We ran BLYP on ordered LiAl0.5Ga0.5O2 (Pc) and found that its calculated band gap is 4.4 eV.
We ran PBE on a (11-20)-oriented film of Bi (bismuth) (around 12 angstroms thick, outermost bismuth swapped out for tin) and found that its density of states within about 0.2 eV of the Fermi level is 0.615 states/eV per atom.
We ran r2SCAN on Bi2P2Te2S (P2/m) (remark: doubtful: it includes the strain energy of another functional's geometry) and found that its energy of mixing from Bi2P2Te3 and Bi2P2S3 in the R-3m structure is -0.331 meV/atom.
When a (110)-oriented film of BaTe (barium telluride) (around 10 angstroms thick, outermost barium swapped out for cadmium) is calculated with PBEsol, the mean distance to the nearest neighbour is 3.058 Å, the height between the outermost atoms is 7.236 Å and the distance from a replaced site to the nearest atom of the rest of the film is 2.868 Å.
When a Zn substitutional on Al (Zn_Al) in ordered Ti2In0.5Al0.5C (P-6m2) (1 in every 4 substituted) is calculated with PBE+rVV10L, the density of states within about 0.4 eV of the Fermi level is 0.410 states/eV per atom.
When HInO2(1 0 0) (Pmn21) (9.9 Å thick layer) is calculated with PBEsol, the distance between the film's outermost nuclei is 8.557 Å and the shortest distance between two atoms is 1.061 Å.
When a F substitutional on O (F_O) in K2TaSbO6 (Fm-3m) (1 in every 24 substituted) is calculated with PBEsol, the substitution energy is 0.3 eV.
We ran PBEsol on ordered NiGe0.25Si0.75 (Pm) and found that its density of states within about 0.4 eV of the Fermi level is 0.280 states/eV per atom.
We ran PBEsol on a neutral Ga self-interstitial (Ga_i) in In5GaN6 (P3m1) (36-atom host supercell, chemical potentials taken from the elemental phases) and found that its defect formation energy is 3.2 eV.
We ran PBE on In2AlAsSb2(11-20) (P3m1) (8.8 Å thick layer) (remark: doubtful: it includes the strain energy of another functional's geometry) and found that its surface energy is 0.3 J/m².
When ordered In0.8Ga0.2Sb (Imm2) is calculated with PBEsol, the volume is 33 Å³ per atom.
We ran B3LYP on ordered Hf0.25Zr0.75O2(0 1 0) (Immm) (10.4 Å thick layer) and found that its calculated smallest direct gap is 4.468 eV.
We ran r2SCAN on HfTaNbC3 (Imm2) and found that its lattice constant a is 3.196 Å, its lattice constant b is 4.523 Å, its lattice constant c is 9.592 Å, its density is 11.70 g/cm³, its mean distance to the nearest neighbour is 2.249 Å and its shortest distance between two atoms is 2.235 Å.
When HfCoSi (F-43m) is calculated with PET-OMat-S (machine-learned potential), the longitudinal speed of sound in a polycrystal is 4.904 km/s, the transverse speed of sound in a polycrystal is 2.485 km/s and the elastic Debye temperature is 328.3 K.
We ran HSE06@PBE on Mg3SSe2(1 0 0) (I-4m2) (4.1 Å thick layer) and found that its calculated smallest direct gap is 4.076 eV.
When the (110) surface of Ba2AgSb (Fm-3m) (5.9 Å film) is calculated with PBE, the electron affinity is 2.6 eV.
When TiCrO4 (Cmmm) is calculated with PET-OMat-S (machine-learned potential), the volume is 10 Å³ per atom.
As measured, LuFe2 (Fd-3m) has a = 7.222 Å (C15 Cu2Mg type). When C15 LuFe2 is calculated with PBE, the lattice constant a is 7.137 Å.
We ran EAM (force field) on PtNi2CuAl6 (P3m1) and found that its lowest optical phonon at the zone centre (negative if imaginary) is 41.32 cm⁻¹.
We ran PBEsol on ordered Mg0.4Cd0.4Hg0.2Te0.2Se0.8(1 0 0) (C2) (4.8 Å thick layer) and found that its ionization potential is 5.7 eV.
When the (110) surface of TiTaSi4 (F222) (8.3 Å film) is calculated with r2SCAN, the density of states within about 0.2 eV of the Fermi level is 0.487 states/eV per atom.
When a (0001) film of Mn3Sn (about 8 Å thick, with Fe for the outermost Mn) is calculated with r2SCAN, the net moment is 2.0 μB per atom.
We ran PET-OMat-S+D3(BJ) (machine-learned potential) on Hf3S4Se2 (C2/m) and found that its volume is 23 Å³ per atom.
When a Te substitutional on Se (Te_Se) in cubic cobalt diselenide (Pa-3) (12.5% Te-doped) is calculated with r2SCAN, the density of states within about 0.4 eV of the Fermi level is 0.323 states/eV per atom, the spin polarisation near the Fermi level is 74.87 %, the net spin moment of the cell is 3.826 μB and the largest spin moment on one atom is 1.241 μB.
When the neutral Ti vacancy (V_Ti) (site 1 of 3) in TaTi3Si4 (Pmmm) (32-atom host supercell, chemical potentials taken from the elemental phases) is calculated with MACE-MPA-0 (machine-learned potential), the defect formation energy is 1.7 eV.
When InGa2Sn3 (I-4m2) is calculated with PBE, the energy of formation is 0.1 eV per atom.
When In2AlP2Sb (P-3m1) is calculated with PBEsol, the volume is 21 Å³ per atom.
We ran WC on PtNiSi2(1 0 0) (Pmn21) (7.0 Å thick layer) and found that its density of states within about 0.2 eV of the Fermi level is 0.406 states/eV per atom.
We ran r2SCAN on Nb3Ni8 (C2/m) (remark: doubtful: it includes the strain energy of another functional's geometry) and found that its energy of formation is -0.2 eV per atom.
When a neutral Na-on-Ti antisite (Na_Ti) (6-fold site) in NaBiTi2O6 (sodium bismuth titanate) (R3) (30-site supercell) is calculated with r2SCAN, the net spin moment of the cell is 0.999 μB and the largest spin moment on one atom is 0.309 μB.
We ran MACE-MPA-0 (machine-learned potential) on LuScGa2O6 (P-3m1) and found that its energy of formation is -2.9 eV per atom.
When ordered Sn0.5Ge0.5 (R-3m) is calculated with PET-OMat-S (machine-learned potential), the volume is 30 Å³ per atom.